Q: What does harmonic transition-state theory on r2SCAN+rVV10//rev-vdW-DF2 give for CH3CH2OH* decomposition to CH2CH2OH* + H* over Mo(110) in the presence of coadsorbed ethylcyclopentadienyl (EtCp) at 2.3 nm⁻² (cell cross-section 1.75 nm^2) (remark: the same calculation in rev-vdW-DF2 missed its lab check on clean surfaces' barriers)?
A: The base-10 logarithm of the forward reaction rate constant in s⁻¹ at 200 °C is 4.8, the base-10 logarithm of the forward reaction rate constant in s⁻¹ at 300 °C is 5.9, the base-10 logarithm of the forward reaction rate constant in s⁻¹ at 400 °C is 6.7, the log₁₀(k_−1/s⁻¹), reverse step, per site with θ = 1 for each reacting adsorbate, T = 300 °C is 2.7 and the log10 of the reactive sticking probability at 300 °C, assuming no blocking by the layer is -5.5.

Q: What does harmonic transition-state theory on optB88-vdW//rev-vdW-DF2 give for the reaction HCl* → Cl* + H* on Al/Co-terminated CoAl(110) precovered with 7.7 Cl per nm² (0.91 nm² cell) (remark: the same calculation in rev-vdW-DF2 missed its lab check on clean surfaces' barriers; the saddle is mainly another motion than the bond's breaking)?
A: The base-10 logarithm of the forward reaction rate constant in s⁻¹ at 200 °C is 9.2, the base-10 logarithm of the forward reaction rate constant in s⁻¹ at 300 °C is 9.7, the base-10 logarithm of the forward reaction rate constant in s⁻¹ at 400 °C is 10.0 and the log₁₀(k_−1/s⁻¹), reverse step, per site with θ = 1 for each reacting adsorbate, T = 300 °C is 1.2.

Q: What does harmonic transition-state theory on RPBE//rev-vdW-DF2 give for the reaction Ir(MeCp)(cod)* + O* → Ir(cyclo[C(CH2)CHCHCHCH])(cod)* + OH* on Ir(100) (cod: 1,5-cyclooctadiene)?
A: The log₁₀(k1/s⁻¹), forward step, per site with θ = 1 for each adsorbed reactant, T = 200 °C is 8.2, the log₁₀(k1/s⁻¹), forward step, per site with θ = 1 for each adsorbed reactant, T = 300 °C is 8.8 and the log₁₀(k1/s⁻¹), forward step, per site with θ = 1 for each adsorbed reactant, T = 400 °C is 9.3.

Task: estimate the harmonic transition-state theory on rev-vdW-DF2 result for the bond scission of adsorbed Al(CH3)F2 that gives AlF2* and CH3* on the Al-terminated (10-11) surface of Ni2Al3 (remark: this method missed its lab check on barriers).
Answer: base-10 logarithm of the forward reaction rate constant in s⁻¹ at 200 °C 3.5, base-10 logarithm of the forward reaction rate constant in s⁻¹ at 300 °C 5.1, base-10 logarithm of the forward reaction rate constant in s⁻¹ at 400 °C 6.2, log₁₀(k_−1/s⁻¹), reverse step, per site with θ = 1 for each reacting adsorbate, T = 300 °C 7.7 and reactive sticking coefficient at 300 °C (log10) 0.0

Q: What does harmonic transition-state theory on optB88-vdW//rev-vdW-DF2 give for SiH2I2(ads) → SiHI2(ads) + H(ads) on Ni-terminated δ-Ni2Si(100) (axes b < a < c), I-precovered at 5.7 nm⁻² (cell cross-section 1.05 nm^2) (remark: the same calculation in rev-vdW-DF2 missed its lab check on clean surfaces' barriers; an adsorbed state may be short-lived)?
A: The base-10 logarithm of the forward reaction rate constant in s⁻¹ at 200 °C is 10.6, the base-10 logarithm of the forward reaction rate constant in s⁻¹ at 300 °C is 11.0 and the base-10 logarithm of the forward reaction rate constant in s⁻¹ at 400 °C is 11.4.

Q: What does harmonic transition-state theory on rev-vdW-DF2 give for the reaction Rh(C2H4)2(Cp)* → Rh(C2H4)2* + (Cp)* on Rh(211) precovered with 7.3 CO per nm² (1.78 nm² cell) (remark: this method missed its lab check on clean surfaces' barriers; an adsorbate's ring lies on the surface, and has nearly left its metal; an adsorbed state may be short-lived; only an estimate, as no saddle converged; may be too fast, as any rise to the separated fragments isn't counted)?
A: The base-10 logarithm of the forward reaction rate constant in s⁻¹ at 200 °C is 13.0, the base-10 logarithm of the forward reaction rate constant in s⁻¹ at 300 °C is 13.1 and the base-10 logarithm of the forward reaction rate constant in s⁻¹ at 400 °C is 13.1.

Q: What does harmonic transition-state theory on optB88-vdW//rev-vdW-DF2 give for the elementary step SiH3OCH3* → CH3O* + SiH3* over silicon-terminated ZrSi2(021) indexed with c < a < b (remark: the same calculation in rev-vdW-DF2 missed its lab check on barriers)?
A: The base-10 logarithm of the forward reaction rate constant in s⁻¹ at 200 °C is 11.4, the base-10 logarithm of the forward reaction rate constant in s⁻¹ at 300 °C is 11.7, the base-10 logarithm of the forward reaction rate constant in s⁻¹ at 400 °C is 12.0, the log₁₀(k_−1/s⁻¹), reverse step, per site with θ = 1 for each reacting adsorbate, T = 300 °C is -0.9 and the reactive sticking coefficient at 300 °C (log10) is -0.3.

Task: estimate the harmonic transition-state theory on rev-vdW-DF2 result for the reaction Si2H6* → 2 SiH3* on Ni/Si-terminated NiSi(111) precovered with 1.7 CH2CHCH2 per nm² (cell cross-section 1.16 nm^2) (remark: this method missed its lab check on clean surfaces' barriers; an adsorbed state may be short-lived; it may split as it lands; the saddle has no imaginary mode on a rigid slab; the surface itself rearranges; an earlier saddle may be higher).
Answer: base-10 logarithm of the forward reaction rate constant in s⁻¹ at 200 °C 9.5, base-10 logarithm of the forward reaction rate constant in s⁻¹ at 300 °C 9.7 and base-10 logarithm of the forward reaction rate constant in s⁻¹ at 400 °C 9.8